| compound | space group | method | static dielectric constant |
|---|---|---|---|
| PbCa₄TeSe₄ | #87 | r²SCAN | 19.0 |